## RuCoSnAl in P4mm, #99, under biaxial strain of +2% in the (001) plane
DFT-PBE results
lattice strain Δd/d<sub>0</sub> of the (001) planes: -1.373 %

## Mo4S7Se in Pm, -3% biaxial strain in the (001) plane
PBE+D3(BJ) results
strain energy: 28.76 meV atom⁻¹
average in-plane stress (tensile positive): -9.060 GPa

## ordered In<sub>0.25</sub>Ga<sub>0.75</sub>As in Cm, #8, under biaxial strain of -0.8% in the (100) plane
DFT-PBE results
calculated E<sub>g</sub>: 0.00 eV
observed: In0.25Ga0.75As (alloy, F-43m): band gap = 1.18 eV (film, strained on GaAs, optical measurement)

## arsenic(III) iodide in R-3, #148, 4 GPa
DFT (LDA) results
min. optical phonon freq. at Γ (imag. as negative): 53.55 cm-1

## NiPd in R-3m
DFT-PBEsol results
DOS within ~0.2 eV of E<sub>F</sub>: 1.675 states/eV per atom
mean carrier speed at the Fermi energy: 2.799 10⁵ m/s
spin polarization near E<sub>F</sub>: -77.71 %
largest atomic spin magnetic moment: 0.849 Bohr magnetons

## YTiO3 in Pm-3m, on the lattice of YAlO3
DFT-PBEsol results
mean nearest-neighbour (NN) spacing: 1.991 Å
average distance from the Ti site to its 6 nearest neighbors: 1.838 Å

## SnCdTiTe<sub>4</sub> in R3m, #160
rVV10 results
net magnetic moment μ: 0.06 Bohr magnetons per atom

## MgZnAl<sub>4</sub>O<sub>8</sub> in F-43m, #216, uniaxial strain ∥ [001]: -2%
DFT-PBE results
strain energy: 2.053 meV atom⁻¹
tension-positive uniaxial stress: -3.192 GPa